First-principles data

At the rev-vdW-DF2//r2SCAN+rVV10 level, the reaction Si2H6(g) + H* → Si2H5* + H2(g) (exchange with a surface group; the molecule's Si atom gives one of its own H atoms to the leaving group, and takes the surface's) at a surface Si atom at a step's edge on hydrogen-terminated Si(001)-2×1 surface with SB steps in the non-rebonded configuration (4.73 nm² surface cell) (remark: not checked against measurements) shows an activation barrier from the adsorbed state of 2.01 eV, a relative energy of the transition state (zero = separated reactants) of 1.68 eV, a reverse barrier height with respect to the products in their adsorbed state of 1.89 eV and a ΔE‡_overall, largest rise from any state to a subsequent one, desorption step included of 2.01 eV.
According to optB88-vdW//r2SCAN+rVV10, the reaction Mo(PhEt)2 → Mo(PhEt)* + PhEt (Mo(PhEt)2 = bis(ethylbenzene)molybdenum) on a-SiO$_{2}$ slab with 4.1 surface OH per nm² (1.45 nm² supercell) (remark: r2SCAN+rVV10 missed its lab check on barriers; a lower path may exist; from a constrained structure, not a true saddle; one patch of a glass that a learned potential made; the slab has a lower form) has an E$_{a}$ from the adsorbed state of 2.26 eV and a ΔE$_{TS}$ (vs. separated reactants) of 0.81 eV.